DFT results

| formula | space group | theory | result |
|---|---|---|---|
| EuInF6 | #225 | DFT-r2SCAN | effective density of valence states at 300 K 1.4e+21 per cm³; distance to the next valence band of its spin 0.00 eV; distance to the valence top of the other spin 1.67 eV |
| LiCrP2O7 | P21 | r2SCAN+U | effective density of valence states at 300 K 2.1e+20 per cm³; distance to the next valence band of its spin 0.00 eV; distance to the valence top of the other spin 0.83 eV |
| V4O9 | Cmmm | r2SCAN+U | effective density of valence states at 300 K 5.6e+19 per cm³; distance to the next valence band of its spin 0.08 eV; distance to the valence top of the other spin 1.18 eV |
| CeMg2H7 | P41212 | DFT-r2SCAN | effective density of valence states at 300 K 5.8e+20 per cm³; distance to the next valence band of its spin 0.00 eV; distance to the valence top of the other spin 2.00 eV |
| TlCeIn2I6 | #146 | r2SCAN+U | effective density of valence states at 300 K 3e+19 per cm³; distance to the next valence band of its spin 0.30 eV; distance to the valence top of the other spin 0.01 eV |
| Cr3(P2O7)2 | #2 | r2SCAN+U | effective density of valence states at 300 K 6.7e+20 per cm³; distance to the next valence band of its spin 0.00 eV; distance to the valence top of the other spin 1.88 eV |
| K2SrV3F12 | C2/m | r2SCAN+U | effective density of valence states at 300 K 1.5e+20 per cm³; distance to the next valence band of its spin 0.20 eV |
| RbPuGeSe3 | P21/m | r2SCAN+rVV10 | effective density of valence states at 300 K 3.5e+20 per cm³; distance to the next valence band of its spin 0.00 eV; distance to the valence top of the other spin 0.67 eV |
| Ba3BiPu2O9 | #164 | DFT-r2SCAN | effective density of valence states at 300 K 5.2e+20 per cm³; distance to the next valence band of its spin 0.10 eV; distance to the valence top of the other spin 0.47 eV |
| MnTiGeO6 | #102 | r2SCAN+U | effective density of valence states at 300 K 3e+19 per cm³; distance to the next valence band of its spin 0.36 eV; distance to the valence top of the other spin 0.08 eV |
| C12H32Br2CuO10 | #2 | r2SCAN+rVV10 | effective density of valence states at 300 K 3.7e+20 per cm³; distance to the next valence band of its spin 0.45 eV; distance to the valence top of the other spin 0.39 eV |
| LaCeO2Cl2 | P4mm | r2SCAN+U | effective density of valence states at 300 K 9.1e+20 per cm³; distance to the next valence band of its spin 2.70 eV; distance to the valence top of the other spin 2.70 eV |
| Cs3SrCr2Cl9 | #5 | r2SCAN+U+rVV10 | effective density of valence states at 300 K 4.2e+19 per cm³; distance to the next valence band of its spin 0.37 eV; distance to the valence top of the other spin 2.43 eV |
| α-CuMoO4 | P-1 | DFT-r2SCAN | effective density of valence states at 300 K 4.8e+20 per cm³; distance to the next valence band of its spin 0.00 eV; distance to the valence top of the other spin 0.25 eV |
| Na3Ac2USe6 | #12 | r2SCAN+rVV10 | effective density of valence states at 300 K 1.1e+20 per cm³; distance to the next valence band of its spin 0.12 eV; distance to the valence top of the other spin 2.23 eV |
| Sr2GaMoO6 | #14 | r2SCAN+U | effective density of valence states at 300 K 1.8e+20 per cm³; distance to the next valence band of its spin 0.00 eV; distance to the valence top of the other spin 1.58 eV |
| Am4OBr6 | #186 | r2SCAN+rVV10 | effective density of valence states at 300 K 4.3e+20 per cm³; distance to the next valence band of its spin 0.00 eV |
| CuMgSi4O10 | #130 | DFT-r2SCAN | effective density of valence states at 300 K 1.9e+20 per cm³; distance to the next valence band of its spin 0.00 eV; distance to the valence top of the other spin 0.66 eV |
| FrEuSb | #129 | r2SCAN+rVV10 | effective density of valence states at 300 K 4e+21 per cm³; distance to the next valence band of its spin 0.00 eV; distance to the valence top of the other spin 1.10 eV |
| K4Mg3MnF12 | #229 | r2SCAN+U | effective density of valence states at 300 K 3.1e+21 per cm³; distance to the next valence band of its spin 0.00 eV; distance to the valence top of the other spin 2.81 eV |
| ScInCrCl6 | #5 | r2SCAN+U+rVV10 | effective density of valence states at 300 K 3.9e+20 per cm³; distance to the next valence band of its spin 0.61 eV; distance to the valence top of the other spin 0.73 eV |
| Cs3ScNp2Te6 | #12 | r2SCAN+rVV10 | effective density of valence states at 300 K 9.9e+18 per cm³; distance to the next valence band of its spin 0.10 eV; distance to the valence top of the other spin 0.86 eV |
| Tl2UPu2Se6 | C2/m | r2SCAN+rVV10 | effective density of valence states at 300 K 5.2e+19 per cm³; distance to the next valence band of its spin 0.24 eV; distance to the valence top of the other spin 0.91 eV |
| cobalt niobate | #60 | r2SCAN+U | effective density of valence states at 300 K 1e+20 per cm³; distance to the next valence band of its spin 0.00 eV; distance to the valence top of the other spin 0.27 eV |
| Cs2Co3F8 | C2/m | r2SCAN+U | effective density of valence states at 300 K 2.5e+20 per cm³; distance to the next valence band of its spin 0.08 eV; distance to the valence top of the other spin 0.70 eV |
| Co2Mn3Sn(PO4)6 | #1 | r2SCAN+U | effective density of valence states at 300 K 9.1e+19 per cm³; distance to the next valence band of its spin 0.20 eV; distance to the valence top of the other spin 1.04 eV |
| KAg2VCl6 | R3 | r2SCAN+U+rVV10 | effective density of valence states at 300 K 9.3e+20 per cm³; distance to the next valence band of its spin 0.00 eV; distance to the valence top of the other spin 0.05 eV |
| CmCoH6 | #166 | DFT-r2SCAN | effective density of valence states at 300 K 5.9e+18 per cm³; distance to the next valence band of its spin 0.00 eV; distance to the valence top of the other spin 0.81 eV |
| PuSbO4(OH)2 | #2 | DFT-r2SCAN | effective density of valence states at 300 K 1.7e+20 per cm³; distance to the next valence band of its spin 0.34 eV; distance to the valence top of the other spin 0.83 eV |
| (CH3NH3)2KRuBr6 | #164 | r2SCAN+rVV10 | effective density of valence states at 300 K 3e+20 per cm³; distance to the next valence band of its spin 0.00 eV; distance to the valence top of the other spin 0.35 eV |
| Tl3WBr2Cl6 | #2 | r2SCAN+U+rVV10 | effective density of valence states at 300 K 2.6e+19 per cm³; distance to the next valence band of its spin 0.13 eV; distance to the valence top of the other spin 0.01 eV |
| Pb2CuNpS5 | #36 | DFT-r2SCAN | effective density of valence states at 300 K 4e+19 per cm³; distance to the next valence band of its spin 0.04 eV; distance to the valence top of the other spin 0.02 eV |